Calculations on Mo$_{8}$Cr [I4/mmm, no. 139] with r²SCAN yield an elastic shear modulus of 124 GPa and a Young's modulus of elasticity of 318 GPa.

With r²SCAN, we obtain for the (10-1) surface of CuMgO2 [C2/m] a molecular NH$_{3}$ adsorption energy (DFT, r2SCAN) of -0.59 eV.

With an optimally tuned hybrid (PBE-based, with a spin-orbit correction), we obtain for Sc2Mo3O12 [Pbcn] a calculated lowest direct band gap minus fundamental band gap from the optimally tuned hybrid of 0.08 eV.

Calculations on Y$_{8}$Si$_{7}$CO$_{28}$ [Cm, no. 8] with r2SCAN0 yield a V/N of 12.6 Å3/atom.

Calculations on Cu$_{2}$CdSiS$_{4}$(010) surface [Pc, no. 7] with r2SCAN+rVV10 yield an electron affinity χ from a semilocal functional of 3.60 eV and a depth of the valence band maximum below the vacuum level in semilocal DFT of 5.24 eV.

Calculations on the (001) surface of Mg5Rh6Ge [Immm] with r²SCAN yield a surface energy σ of 1.71 J/m^2.

Calculations on HfVSi [P4/nmm] with r²SCAN yield a heat of formation of -0.78 eV atom⁻¹.

Calculations on NiSe [R$\bar{3}$m, no. 166] with r2SCAN+rVV10 yield an exfoliation energy of 40.0 meV/Å^2 and a non-dispersion part of the exfoliation energy of 18.12 meV/Å^2.

Calculations on CaZn$_{4}$O$_{5}$ [P3m1, no. 156] with r²SCAN yield a calculated density of 4.94 g/cm³, an energy relative to competing phases of 100 meV/atom and a cohesive energy (E$_{coh}$) of 4.07 eV atom⁻¹.

Calculations on Pr$_{7}$P$_{5}$Te [Cmcm, no. 63] with r²SCAN (remark: 4f levels left out) yield a calculated bandgap energy of 0.00 eV.

Calculations on AgZn$_{7}$Hf$_{8}$F$_{48}$ [P$\bar{1}$, no. 2] with r²SCAN yield a B$_{0}$ of 14 GPa.

With r²SCAN, we obtain for the (111) surface of Ga4SiS4 [Pa-3] a surface energy σ of 0.67 J/m^2.

Calculations on LiY$_{3}$Te$_{4}$(100) surface [I4/mmm, no. 139] with RPBE (remark: on (100), next to Y) yield an E$_{a}$(NH$_{3}$(g) dissociative adsorption, RPBE) of 0.82 eV, a RPBE energy barrier for NH$_{3}$ dissociation from the molecularly adsorbed state of 1.52 eV, an E$_{TS}$ for NH$_{3}$ dissociation in RPBE of 0.822 eV and a RPBE energy of NH$_{3}$ fragments coadsorbed on neighboring sites of -0.63 eV.

With r2SCAN+U, we obtain for Ge$_{2}$V$_{2}$O$_{7}$ [C2/c, no. 15] a calculated E$_{g}$^dir of 1.96 eV and a calculated electronic band gap E$_{g}$ with SOC included of 1.95 eV.

Calculations on B27-TiB with r2SCAN+rVV10 yield a total magnetic moment per atom of 0.00 Bohr magnetons per atom.

Calculations on the (110) surface of HfTa2N [P4/nmm] (slab: large) with r²SCAN yield a r²SCAN ΔE$_{ads}$(H) of -1.21 eV, a r²SCAN ΔE$_{ads}$(N) of -3.76 eV and an E$_{ads}$(H) − E$_{ads}$(N) (r2SCAN) of 2.55 eV.

Calculations on Ta$_{2}$Nb$_{3}$Mo$_{2}$ [R$\bar{3}$m, no. 166] with r²SCAN (remark: 63% if the elements aren't told apart) yield a percentage area of the main crystallographic form in the equilibrium habit of 32 %.

With HSE06, we obtain for CoSc$_{7}$Br$_{12}$ [R$\bar{3}$, no. 148] a calculated E$_{g}$^dir of 0.68 eV and a calculated electronic band gap E$_{g}$ with SOC included of 0.65 eV.

Calculations on Sb$_{2}$Si$_{3}$O$_{9}$ [P6$_{3}$/m, no. 176] with r2SCAN+rVV10 yield an exfoliation energy of 45.8 meV/Å^2.

Calculations on an iridium-for-magnesium substitution (Ir$_\text{Mg}$) in Mg$_{3}$N$_{2}$ [Ia$\bar{3}$, no. 206] with the study of a defect in HSE06 (with r2SCAN's lattice and size correction) yield an E$_{C}$ − E$_{D}$ (HSE06) of 1.17 eV, a HSE06 acceptor ionisation energy of the defect, measured from the top of the valence band of 2.33 eV and a depth of the deepest CTL from the closest band edge (HSE06 hybrid functional) of 1.17 eV.

With r2SCAN+rVV10, we obtain for In2SeS [Pmn21] an elastic shear modulus of 21 GPa and a Young's modulus of elasticity of 51 GPa.

With r²SCAN, we obtain for ScTaN$_{2}$ [P4/mmm, no. 123] an elastic shear modulus of 179 GPa and a Young's modulus of elasticity of 445 GPa.

Calculations on SrPd$_{2}$In [Pna2$_{1}$, no. 33] with r2SCAN+rVV10 yield a total magnetic moment per atom of 0.00 Bohr magnetons per atom.

Calculations on MnZr$_{3}$S$_{8}$ [R$\bar{3}$m, no. 166] with r2SCAN+rVV10 yield a total magnetic moment per atom of 0.00 Bohr magnetons per atom.